Simulation summary

LAK on r²SCAN geometries predicts that an O atom (bonded to 1 In, 1 Ga and 1 Zn at 1.79 to 2.16 Å) in a-InGaZnO4 at a low density of 5.53 g/cm³ (defect-free, quenched sample 6) (remark: such values missed their lab check; a learned potential made the glass) has a NQCC C_Q for ¹⁷O of -5.04 MHz.
HSE06-D3(BJ)//r²SCAN+rVV10 predicts that the etch step (*O)3Zr(OH) + HF(g) → (*O)3ZrF + H2O(g) (HF replacing OH; Zr in place of the reacting Si atom) on α-cristobalite SiO2(101) surface with 4.9 single silanols/nm² (1.63 nm² cell) (remark: the saddle covers only a later part of the step) has a calculated energy gap E_g of the thin slab with its surface states at the transition state of 7.41 eV.